| Compound | Symmetry | Functional | Result |
|---|---|---|---|
| Ba$_{2}$Co(BO$_{3}$)$_{2}$ | C2/m, No. 12 | r²SCAN+U | hole mass (along b) 7.3 m_e; hole mass (at 7° from the normal to the ab plane) 33 m_e |
| Na2Mo4O13 | P-1 | DFT-r2SCAN | hole mass (along a) 1.0 m_e; hole mass (at 11° from b) 22 m_e |
| NdV$_{2}$O$_{6}$(IO$_{3}$) | Pbcm, No. 57 | DFT-r2SCAN | hole mass (along b) 2.7 m_e; hole mass (along c) 11 m_e; hole mass (along a) 12 m_e |
| Sm$_{2}$MnTiO$_{6}$ | P2$_{1}$/c, No. 14 | r²SCAN+U | hole mass (normal to the ab plane) 1.2 m_e; hole mass (along a) 24 m_e |
| K3MgIn3Cl8 | R-3m | r²SCAN+rVV10 | hole mass (in the ab plane) 5.0 m_e; hole mass (along c) 1.2 m_e |
| Cu$_{2}$WO$_{5}$ | C2/m, No. 12 | DFT-r2SCAN | hole mass (along b) 3.2 m_e; hole mass (at 4° from a) 6.7 m_e; hole mass (at 4° from the normal to the ab plane) 12 m_e |
| Ra$_{2}$PtH$_{4}$ | I4/mmm, No. 139 | DFT-r2SCAN | hole mass (in the ab plane) 0.94 m_e; hole mass (along c) 5.7 m_e |
| Ca$_{2}$HgUS$_{6}$ | R3, No. 146 | r²SCAN+rVV10 | hole mass (in the ab plane) 2.2 m_e; hole mass (along c) 3.1 m_e |
| ZnCr2O7 | P21 | DFT-r2SCAN | hole mass (at 5° from a) 2.4 m_e; hole mass (at 5° from the normal to the ab plane) 9.5 m_e; hole mass (along b) 13 m_e |
| Tl$_{3}$SmAc$_{2}$Se$_{6}$ | C2/m, No. 12 | r²SCAN+rVV10 | hole mass (normal to the ab plane) 0.23 m_e; hole mass (along a) 0.43 m_e; hole mass (along b) 0.43 m_e |
| Ag$_{8}$SF$_{6}$ | R-3, No. 148 | DFT-r2SCAN | hole mass (in the ab plane) 1.6 m_e; hole mass (along c) 1.6 m_e |
| Hf$_{2}$ZrNi$_{4}$Bi$_{2}$Sb$_{2}$ | I-42m, No. 121 | DFT-r2SCAN | hole mass (in the ab plane) 1.0 m_e; hole mass (along c) 0.96 m_e |
| Tl$_{2}$SrNb$_{2}$O$_{7}$ | C2/m, No. 12 | r²SCAN+rVV10 | hole mass (along a) 0.89 m_e; hole mass (along b) 1.2 m_e; hole mass (normal to the ab plane) 1.2 m_e |
| LaBi$_{2}$O$_{4}$I | P4/mmm, No. 123 | DFT-r2SCAN | hole mass (in the ab plane) 0.59 m_e |
| MgMoF$_{6}$ | P-31c, No. 163 | r²SCAN+U | hole mass (in the ab plane) 28 m_e |
| BiS$_{2}$ | P2$_{1}$, No. 4 | r²SCAN+rVV10 | hole mass (at 5° from a) 0.60 m_e; hole mass (at 5° from the normal to the ab plane) 0.82 m_e; hole mass (along b) 1.1 m_e |
| SrCu$_{2}$TiS$_{4}$ | I222, No. 23 | DFT-r2SCAN | hole mass (along c) 0.28 m_e; hole mass (along b) 0.47 m_e; hole mass (along a) 1.1 m_e |
| BiCdO2Cl | P21/m | r²SCAN+rVV10 | hole mass (along b) 1.8 m_e; hole mass (at 3° from c) 2.8 m_e; hole mass (at 3° from the normal to the bc plane) 5.1 m_e |
| Rb2HoGaI6 | R-3 | r²SCAN+rVV10 | hole mass (in the ab plane) 1.2 m_e; hole mass (along c) 1.3 m_e |
| C$_{18}$H$_{19}$NO | P-1, No. 2 | r²SCAN+rVV10 | hole mass (at 14° from b) 7.5 m_e; hole mass (at 23° from the normal to the bc plane) 33 m_e |
| C$_{17}$H$_{14}$N$_{4}$OS | P-1, No. 2 | r²SCAN+rVV10 | hole mass (at 3° from [111]) 1.5 m_e; hole mass (at 15° from [1−11]) 4.3 m_e; hole mass (at 15° from [10−1]) 41 m_e |
| NaDy(SO$_{4}$)$_{2}$·H$_{2}$O | P3$_{1}$21, No. 152 | DFT-r2SCAN | hole mass (in the ab plane) 6.7 m_e |
| CsAuI$_{4}$O$_{12}$ | P-1, No. 2 | DFT-r2SCAN | hole mass (at 16° from [1−10]) 5.2 m_e; hole mass (at 14° from [110]) 11 m_e; hole mass (at 20° from c) 21 m_e |
| CrTa2O6 | P21/c | r²SCAN+U | hole mass (along a) 1.4 m_e; hole mass (along b) 1.4 m_e; hole mass (normal to the ab plane) 35 m_e |